First-principles data

1. Ti1 Zr8 (P6/mmm): MACE-MPA-0 (machine-learned potential) formation energy 0.05 eV/atom
2. LaPtAsO (P4/nmm): MACE-MPA-0 (machine-learned potential) formation energy -1.90 eV/atom
3. Al3 Pt1 Ti2 (Cmmm): r2SCAN formation energy -0.73 eV/atom
4. Cu2InGaSe4 (I-4): optB88-vdW (remark: doubtful: it includes the strain energy of another functional's geometry) formation energy -0.36 eV/atom
5. Pd6CoIn2 (C2/m): PBEsol formation energy -0.25 eV/atom
6. Bi1 Cl6 Li2 Rb1 (R3̄): HSE06 (remark: doubtful: it includes the strain energy of another functional's geometry) formation energy -1.61 eV/atom
7. FeCoAl2 (P4/mmm): LDA (remark: doubtful: it includes the strain energy of another functional's geometry) formation energy -0.55 eV/atom
8. Al1 Co1 La3 S7 (P6₃), ferromagnetic order: PBEsol (remark: doubtful) formation energy -1.70 eV/atom
9. Cd3HgS2Se2 (R3m): LDA (remark: doubtful: it includes the strain energy of another functional's geometry) formation energy -0.50 eV/atom
10. As5 B3 In4 N2 (R3m): PBEsol formation energy 0.21 eV/atom
11. YFeO3 (Imma): r2SCAN formation energy -2.73 eV/atom
12. Fe1 Rh1 Si2 Sr2 (P4̄m2): PBEsol formation energy -0.58 eV/atom
13. Cr1 N4 Ti4 (I4/m): rVV10 (remark: doubtful: it includes the strain energy of another functional's geometry) formation energy -1.46 eV/atom
14. Ga2 Ge2 Te7 (C2/m): PBEsol formation energy 0.09 eV/atom
15. CsNa2Sb (Fm-3m): RPA@r²SCAN (remark: doubtful: it includes the strain energy of another functional's geometry) formation energy -0.53 eV/atom
16. As1 Ga1 In1 Sb1 (P4/mmm): HSE06 formation energy 0.03 eV/atom
17. InTaO₄ (indium tantalate) (C2): WC (remark: doubtful: it includes the strain energy of another functional's geometry) formation energy -2.42 eV/atom
18. Al1 C2 Ge1 Ti4 (P6̄m2): LAK formation energy -0.78 eV/atom
19. Eu2 Ga7 Li1 (P4̄m2): PBE+U formation energy -0.44 eV/atom
20. Ca2 I6 Mn1 (R3̄): SCAN (remark: doubtful: it includes the strain energy of another functional's geometry) formation energy -1.63 eV/atom
21. Co3 Cu1 Hf8 (C222): PET-OMat-S (machine-learned potential) formation energy -0.24 eV/atom
22. As1 Au1 Ca1 (P6₃mc): HSE06 (remark: doubtful: it includes the strain energy of another functional's geometry) formation energy -0.94 eV/atom
23. Cu₃Sb (tricopper antimonide) (Pm3̄m): HSE06 formation energy -0.01 eV/atom [observed: Cu3Sb (phase not stated): formation enthalpy -2.5 kcal/mol (298 K)]
24. Bi1 Fe2 N1 P1 Sr2 (Cm): PET-OMat-S (machine-learned potential) formation energy -0.55 eV/atom
25. At2 Mg1 (I4̄2d): PET-MAD-S 1.6 (machine-learned potential) (remark: doubtful: it relaxed to a cell whose proportions differ from the given one's by over 8%) formation energy -1.06 eV/atom
26. Cs4 Mg2 Si1 Sn1 (Amm2): HSE06 formation energy -0.05 eV/atom
27. GaSe (gallium selenide) (F4̄3m): PBEsol+D3(BJ) formation energy -0.11 eV/atom [observed: GaSe (phase not stated): formation enthalpy -158.99 kJ/mol, or -0.82391 eV/atom (298 K)]
28. MnFeCo3Ni3 (P4mm): PET-OMat-S (machine-learned potential) formation energy -0.03 eV/atom
29. C3 Mo1 Nb1 Si1 (P3m1): r2SCAN formation energy 0.13 eV/atom
30. Ti5In4Ga (P4/mmm): OFR2 (remark: doubtful: it includes the strain energy of another functional's geometry) formation energy -0.29 eV/atom
31. Au2 Ca1 Mg1 Si2 (P3̄m1): vdW-DF-C09 (remark: doubtful: it includes the strain energy of another functional's geometry) formation energy -0.51 eV/atom
32. Fe2 Si3 Ti1 (Cmmm): r2SCAN formation energy -0.12 eV/atom